- single gas-phase pair of neutral Si and Au atoms, lowest state found, impact parameter b = 0, vs. E_cm: scalar-relativistic ωB97M-V (remark: not checked against measurements) classical turning point at 1000 eV 0.578 Å, classical turning point at 3000 eV 0.4044 Å
- single gas-phase pair of neutral K and Mo atoms, lowest state found, impact parameter b = 0, vs. E_cm: scalar-relativistic ωB97M-V (remark: not checked against measurements) classical turning point at 1000 eV 0.565 Å, classical turning point at 3000 eV 0.3862 Å
- single gas-phase pair of neutral Sr and Re atoms, lowest state found, impact parameter b = 0, vs. E_cm: scalar-relativistic PBE0 (remark: not checked against measurements) classical turning point at 300 eV 0.942 Å, classical turning point at 1000 eV 0.699 Å, classical turning point at 3000 eV 0.515 Å
- single gas-phase pair of neutral S and Rb atoms, lowest state found, impact parameter b = 0, vs. E_cm: scalar-relativistic MP2 (remark: not checked against measurements) classical turning point at 1000 eV 0.528 Å, classical turning point at 3000 eV 0.3507 Å
- single gas-phase pair of neutral Be and Pt atoms, lowest state found, impact parameter b = 0, vs. E_cm: scalar-relativistic CCSD(T) (remark: not checked against measurements; lacks spin-orbit coupling, which matters here) classical turning point at 1 eV 1.413 Å, classical turning point at 3 eV 1.350 Å, classical turning point at 10 eV 1.214 Å, classical turning point at 30 eV 1.032 Å, classical turning point at 100 eV 0.798 Å
- an isolated pair of neutral Kr and La atoms, lowest electronic state found, head-on collision, by centre-of-mass energy: scalar-relativistic r2SCAN (remark: not checked against measurements) classical turning point at 300 eV 0.958 Å, classical turning point at 1000 eV 0.695 Å, classical turning point at 3000 eV 0.4906 Å
- single gas-phase pair of neutral Mn and Xe atoms, lowest state found, impact parameter b = 0, vs. E_cm: scalar-relativistic Hartree-Fock (remark: not checked against measurements) classical turning point at 1 eV 2.847 Å, classical turning point at 3 eV 2.321 Å, classical turning point at 10 eV 1.859 Å, classical turning point at 30 eV 1.496 Å, classical turning point at 100 eV 1.151 Å, classical turning point at 300 eV 0.881 Å
- single gas-phase pair of neutral Ni and Pd atoms, lowest state found, impact parameter b = 0, vs. E_cm: scalar-relativistic CCSD(T) (remark: not checked against measurements) classical turning point at 1 eV 1.771 Å, classical turning point at 3 eV 1.676 Å, classical turning point at 10 eV 1.504 Å, classical turning point at 30 eV 1.296 Å, classical turning point at 100 eV 1.048 Å, classical turning point at 300 eV 0.820 Å
- single gas-phase pair of neutral Y and La atoms, lowest state found, impact parameter b = 0, vs. E_cm: scalar-relativistic r2SCAN (remark: not checked against measurements) classical turning point at 300 eV 0.969 Å, classical turning point at 1000 eV 0.704 Å, classical turning point at 3000 eV 0.504 Å
- an isolated pair of neutral Ne and Hf atoms, lowest electronic state found, head-on collision, by centre-of-mass energy: scalar-relativistic MP2 (remark: not checked against measurements) classical turning point at 1000 eV 0.506 Å, classical turning point at 3000 eV 0.3473 Å
- single gas-phase pair of neutral Ar and Kr atoms, lowest state found, impact parameter b = 0, vs. E_cm: scalar-relativistic Hartree-Fock (remark: the same calculation in r2SCAN missed its lab check on noble gases' repulsion below 80 eV) classical turning point at 1000 eV 0.538 Å, classical turning point at 3000 eV 0.3626 Å
- an isolated pair of neutral F and Re atoms, lowest electronic state found, head-on collision, by centre-of-mass energy: scalar-relativistic r2SCAN (remark: not checked against measurements) classical turning point at 300 eV 0.696 Å, classical turning point at 1000 eV 0.4975 Å, classical turning point at 3000 eV 0.3397 Å
- single gas-phase pair of neutral Na and Xe atoms, lowest state found, impact parameter b = 0, vs. E_cm: scalar-relativistic CCSD(T) (remark: not checked against measurements) classical turning point at 1 eV 2.446 Å, classical turning point at 3 eV 2.098 Å, classical turning point at 10 eV 1.723 Å, classical turning point at 30 eV 1.367 Å, classical turning point at 100 eV 1.019 Å, classical turning point at 300 eV 0.773 Å
- an isolated pair of neutral N and Y atoms, lowest electronic state found, head-on collision, by centre-of-mass energy: scalar-relativistic PBE0 (remark: not checked against measurements) classical turning point at 1000 eV 0.4135 Å, classical turning point at 3000 eV 0.2659 Å
- an isolated pair of neutral Cu and Cs atoms, lowest electronic state found, head-on collision, by centre-of-mass energy: scalar-relativistic LDA (remark: not checked against measurements) classical turning point at 1 eV 1.924 Å, classical turning point at 3 eV 1.806 Å, classical turning point at 10 eV 1.599 Å, classical turning point at 30 eV 1.366 Å, classical turning point at 100 eV 1.098 Å, classical turning point at 300 eV 0.874 Å
- single gas-phase pair of neutral La and Tl atoms, lowest state found, impact parameter b = 0, vs. E_cm: scalar-relativistic ωB97M-V (remark: not checked against measurements; lacks spin-orbit coupling, which matters here) classical turning point at 1 eV 2.364 Å, classical turning point at 3 eV 2.187 Å, classical turning point at 10 eV 1.924 Å, classical turning point at 30 eV 1.638 Å, classical turning point at 100 eV 1.313 Å
- single gas-phase pair of neutral He and Ta atoms, lowest state found, impact parameter b = 0, vs. E_cm: scalar-relativistic LDA (remark: not checked against measurements) classical turning point at 300 eV 0.4688 Å, classical turning point at 1000 eV 0.2962 Å, classical turning point at 3000 eV 0.1823 Å
- an isolated pair of neutral Ar and Bi atoms, lowest electronic state found, head-on collision, by centre-of-mass energy: scalar-relativistic LDA (remark: not checked against measurements; lacks spin-orbit coupling, which matters here) classical turning point at 1 eV 2.552 Å, classical turning point at 3 eV 2.122 Å, classical turning point at 10 eV 1.785 Å, classical turning point at 30 eV 1.491 Å, classical turning point at 100 eV 1.167 Å
- single gas-phase pair of neutral Al and Se atoms, lowest state found, impact parameter b = 0, vs. E_cm: scalar-relativistic LDA (remark: not checked against measurements; the basis may hold a barely bound electron too tightly) classical turning point at 300 eV 0.698 Å
- single gas-phase pair of neutral Cr and Rh atoms, lowest state found, impact parameter b = 0, vs. E_cm: scalar-relativistic LDA (remark: not checked against measurements) classical turning point at 1 eV 1.532 Å, classical turning point at 3 eV 1.480 Å, classical turning point at 10 eV 1.368 Å, classical turning point at 30 eV 1.214 Å, classical turning point at 100 eV 1.003 Å, classical turning point at 300 eV 0.799 Å
- single gas-phase pair of neutral C and N atoms, lowest state found, impact parameter b = 0, vs. E_cm: scalar-relativistic LDA (remark: not checked against measurements) classical turning point at 1000 eV 0.204 Å, classical turning point at 3000 eV 0.1086 Å
- single gas-phase pair of neutral Rb and Os atoms, lowest state found, impact parameter b = 0, vs. E_cm: scalar-relativistic r2SCAN (remark: not checked against measurements) classical turning point at 300 eV 0.942 Å, classical turning point at 1000 eV 0.698 Å, classical turning point at 3000 eV 0.514 Å
- an isolated pair of neutral Rb and Ir atoms, lowest electronic state found, head-on collision, by centre-of-mass energy: scalar-relativistic Hartree-Fock (remark: not checked against measurements) classical turning point at 300 eV 0.948 Å, classical turning point at 1000 eV 0.703 Å, classical turning point at 3000 eV 0.516 Å
- single gas-phase pair of neutral He and Sc atoms, lowest state found, impact parameter b = 0, vs. E_cm: scalar-relativistic MP2 (remark: not checked against measurements) classical turning point at 1 eV 1.786 Å, classical turning point at 3 eV 1.426 Å, classical turning point at 10 eV 1.121 Å, classical turning point at 30 eV 0.838 Å, classical turning point at 100 eV 0.553 Å, classical turning point at 300 eV 0.3668 Å
- single gas-phase pair of neutral Ni and As atoms, lowest state found, impact parameter b = 0, vs. E_cm: scalar-relativistic Hartree-Fock (remark: not checked against measurements) classical turning point at 3000 eV 0.3925 Å
- single gas-phase pair of neutral Ag and Lu atoms, lowest state found, impact parameter b = 0, vs. E_cm: scalar-relativistic Hartree-Fock (remark: not checked against measurements) classical turning point at 1000 eV 0.719 Å, classical turning point at 3000 eV 0.530 Å
- single gas-phase pair of neutral Zn and Rh atoms, lowest state found, impact parameter b = 0, vs. E_cm: scalar-relativistic CCSD(T) (remark: not checked against measurements) classical turning point at 1000 eV 0.612 Å
- single gas-phase pair of neutral Co and Kr atoms, lowest state found, impact parameter b = 0, vs. E_cm: scalar-relativistic MP2 (remark: not checked against measurements; less sure, as one determinant describes the pair poorly; far from CCSD(T), as second order isn't enough) classical turning point at 10 eV 1.521 Å
- single gas-phase pair of neutral Cu and Lu atoms, lowest state found, impact parameter b = 0, vs. E_cm: scalar-relativistic CCSD(T) (remark: not checked against measurements) classical turning point at 1 eV 1.862 Å, classical turning point at 3 eV 1.750 Å, classical turning point at 10 eV 1.543 Å
- an isolated pair of neutral P and Hg atoms, lowest electronic state found, head-on collision, by centre-of-mass energy: scalar-relativistic CCSD(T) (remark: not checked against measurements) classical turning point at 1 eV 2.172 Å, classical turning point at 3 eV 1.882 Å, classical turning point at 10 eV 1.610 Å, classical turning point at 30 eV 1.352 Å, classical turning point at 100 eV 1.072 Å, classical turning point at 300 eV 0.837 Å
- an isolated pair of neutral B and Ir atoms, lowest electronic state found, head-on collision, by centre-of-mass energy: scalar-relativistic r2SCAN (remark: not checked against measurements; lacks spin-orbit coupling, which matters here) classical turning point at 1 eV 1.318 Å, classical turning point at 3 eV 1.276 Å, classical turning point at 10 eV 1.176 Å, classical turning point at 30 eV 1.027 Å, classical turning point at 100 eV 0.821 Å, classical turning point at 300 eV 0.619 Å
- single gas-phase pair of neutral Ca and Ba atoms, lowest state found, impact parameter b = 0, vs. E_cm: scalar-relativistic Hartree-Fock (remark: not checked against measurements; the basis may hold a barely bound electron too tightly) classical turning point at 1000 eV 0.612 Å